compound  symmetry  system  expt.  functional  remark  result
ordered MoS0.5SeTe0.5  P3m1  vanadium incorporated on the molybdenum sublattice (next to 3 S and 3 Se), 8.33% V doping  -  r2SCAN  -  calculated widest DOS gap near the Fermi level EF 0.237 eV; calculated electronic gap between occupied and empty levels 0.000 eV
GaP  P3m1  Pb substituting for Ga, 1 in 18  undoped GaP (phase not stated): band gap 2.24 eV (indirect, fundamental absorption edge)  PBE0  doubtful  calculated widest DOS gap near the Fermi level EF 0.961 eV; cell spin magnetic moment 1 Bohr magnetons
gamma-Ge3N4  Fd-3m  neutral germanium vacancy (VGe) (6-fold site), 28-atom host supercell  -  PBEsol  -  calculated widest DOS gap near the Fermi level EF 1.540 eV; calculated electronic gap between occupied and empty levels 0.000 eV
Ge5Si3  R3m  -  -  r2SCAN  -  calculated widest DOS gap near the Fermi level EF 0.751 eV; calculated electronic gap between occupied and empty levels 0.751 eV